Formula & Symmetry & Case & Theory & Remark & Result \\
\hline
WTa$_{2}$ & Cmcm & - & r2SCAN meta-GGA & - & density of states N(E) averaged over approximately E$_{F}$ ± 0.2 eV 0.804 states/eV per atom \\
Ti$_{6}$CN$_{2}$ & P4$_{2}$/mnm & (001)-oriented surface, 4.6 Å film & HSE06 hybrid DFT & - & density of states N(E) averaged over approximately E$_{F}$ ± 0.2 eV 0.773 states/eV per atom \\
Al$_{4}$Ni$_{2}$CoIr & I4mm & - & r2SCAN meta-GGA & - & density of states N(E) averaged over approximately E$_{F}$ ± 0.2 eV 0.530 states/eV per atom \\
Mo$_{2}$WVSi$_{8}$ & Cmm2 & (010)-oriented surface, 11.7 Å film & r2SCAN meta-GGA & - & density of states N(E) averaged over approximately E$_{F}$ ± 0.2 eV 0.480 states/eV per atom \\
GaAgSc$_{2}$ & P4/mmm & (110)-oriented surface, 7.0 Å film & DFT-LDA & - & density of states N(E) averaged over approximately E$_{F}$ ± 0.2 eV 1.115 states/eV per atom \\
CrMoW & P4/nmm & (100)-oriented surface, 9.1 Å film & mBEEF & - & density of states N(E) averaged over approximately E$_{F}$ ± 0.2 eV 0.852 states/eV per atom \\
YIr2O6 & P-31m & (11-20) surface, 10.4 Å film & DFT (PBEsol) & not the ground state & density of states N(E) averaged over approximately E$_{F}$ ± 0.2 eV 0.450 states/eV per atom \\
Al$_{6}$Au$_{2}$Pd & Immm & - & HSEsol+SOC & - & density of states N(E) averaged over approximately E$_{F}$ ± 0.2 eV 0.288 states/eV per atom \\
Au$_{6}$Zr$_{2}$Sc & C2/m & (100)-oriented surface, 6.5 Å film & r2SCAN+SOC & - & density of states N(E) averaged over approximately E$_{F}$ ± 0.2 eV 0.637 states/eV per atom \\
Zn$_{3}$Ni$_{2}$IrLa$_{3}$ & P-62m & (10-10)-oriented surface, 12.3 Å film & HSE06 hybrid DFT & - & density of states N(E) averaged over approximately E$_{F}$ ± 0.2 eV 0.571 states/eV per atom \\
Al$_{8}$Ir$_{2}$Ge & C2/m & (010)-oriented surface, 21.4 Å film & SCAN+rVV10 & - & density of states N(E) averaged over approximately E$_{F}$ ± 0.2 eV 0.290 states/eV per atom \\
SnAu$_{2}$Lu$_{2}$ & P4$_{2}$/mnm & (101)-oriented surface, 10.5 Å film & HISS & - & density of states N(E) averaged over approximately E$_{F}$ ± 0.2 eV 0.359 states/eV per atom \\
Pd$_{4}$Pt$_{3}$Hf & Immm & (100)-oriented surface, 9.8 Å film & DFT (PBEsol) & - & density of states N(E) averaged over approximately E$_{F}$ ± 0.2 eV 0.935 states/eV per atom \\
WNb$_{3}$Se$_{8}$ & Cm & sheet, 1 layer & rVV10 & - & density of states N(E) averaged over approximately E$_{F}$ ± 0.2 eV 0.619 states/eV per atom \\
NbCrCN & R3m & (11-20)-oriented surface, 7.6 Å film & DFT (PBEsol) & - & density of states N(E) averaged over approximately E$_{F}$ ± 0.2 eV 0.518 states/eV per atom; spin polarisation of the electronic states near the Fermi level 7.91 %; maximum atom-resolved spin moment 1.710 μ_B \\
PtGeSb & P2$_{1}$/c & (001)-oriented surface, 5.8 Å film & DFT (PBEsol) & - & density of states N(E) averaged over approximately E$_{F}$ ± 0.2 eV 0.238 states/eV per atom \\
TiNiAl2 & - & (001) film, about 12 Å thick (on the ordered crystal's own axes), with Ag for the outermost Al & optB86b-vdW & - & density of states N(E) averaged over approximately E$_{F}$ ± 0.2 eV 0.624 states/eV per atom \\
RhTi$_{2}$C & R-3m & (11-20)-oriented surface, 4.4 Å film & r2SCAN+SOC & - & density of states N(E) averaged over approximately E$_{F}$ ± 0.2 eV 0.971 states/eV per atom \\
Ru$_{2}$Mo & - & (0001) film, about 13 Å thick, with Fe for the outermost Ru & DFT-LDA & - & density of states N(E) averaged over approximately E$_{F}$ ± 0.2 eV 1.419 states/eV per atom; spin polarisation of the electronic states near the Fermi level -39.53 %; maximum atom-resolved spin moment 2.195 μ_B \\
RhCaAsF & P4/nmm & (100)-oriented surface, 10.0 Å film & r2SCAN meta-GGA & - & density of states N(E) averaged over approximately E$_{F}$ ± 0.2 eV 0.209 states/eV per atom \\
MnSnAgTe$_{3}$ & P2$_{1}$/m & (001)-oriented surface, 9.3 Å film & HISS & - & density of states N(E) averaged over approximately E$_{F}$ ± 0.2 eV 0.163 states/eV per atom; spin polarisation of the electronic states near the Fermi level 98.70 %; maximum atom-resolved spin moment 4.467 μ_B \\
Zn$_{2}$Au$_{2}$YSr & P-3m1 & (11-20)-oriented surface, 6.8 Å film & HSEsol & doubtful & density of states N(E) averaged over approximately E$_{F}$ ± 0.2 eV 0.711 states/eV per atom \\
Ni$_{2}$CoB & Cmcm & (110)-oriented surface, 12.9 Å film & HSE06 hybrid DFT & - & density of states N(E) averaged over approximately E$_{F}$ ± 0.2 eV 0.278 states/eV per atom; spin polarisation of the electronic states near the Fermi level -8.63 %; maximum atom-resolved spin moment 2.144 μ_B \\
CoFe$_{4}$Si & - & (101) film, about 11 Å thick (on the ordered crystal's own axes), with Mn for the outermost Fe & AM05 & - & density of states N(E) averaged over approximately E$_{F}$ ± 0.2 eV 0.840 states/eV per atom; spin polarisation of the electronic states near the Fermi level -6.15 %; maximum atom-resolved spin moment 3.894 μ_B \\
ordered WSe$_{1.5}$Te$_{0.5}$ & Pm & sheet, 2 layers & SOGGA & - & density of states N(E) averaged over approximately E$_{F}$ ± 0.2 eV 0.162 states/eV per atom \\
In$_{3}$Cu & P2$_{1}$/m & - & DFT-LDA & - & density of states N(E) averaged over approximately E$_{F}$ ± 0.2 eV 0.378 states/eV per atom \\
RuTa & Cmmm & (110)-oriented surface, 9.0 Å film & DFT-LDA & - & density of states N(E) averaged over approximately E$_{F}$ ± 0.2 eV 0.641 states/eV per atom \\
In$_{2}$Ag$_{3}$Ca$_{2}$ & C2/m & (001)-oriented surface, 13.1 Å film & DFT (PBEsol) & - & density of states N(E) averaged over approximately E$_{F}$ ± 0.2 eV 0.528 states/eV per atom \\
ScCo4Sn2Ge4 & I-42m & (001) surface, 12.4 Å film & MS0 & - & density of states N(E) averaged over approximately E$_{F}$ ± 0.2 eV 0.538 states/eV per atom \\
Mn$_{2}$YSi & R3m & - & r2SCAN meta-GGA & - & density of states N(E) averaged over approximately E$_{F}$ ± 0.2 eV 0.695 states/eV per atom; average Fermi velocity 2.632 10⁵ m/s \\
Ir4Cu & I4/m & (101) surface, 9.6 Å film & HSEsol & - & density of states N(E) averaged over approximately E$_{F}$ ± 0.2 eV 0.566 states/eV per atom \\
TiRhCu2 & I4/mmm & (100) surface, 5.3 Å film & rVV10 & - & density of states N(E) averaged over approximately E$_{F}$ ± 0.2 eV 0.791 states/eV per atom \\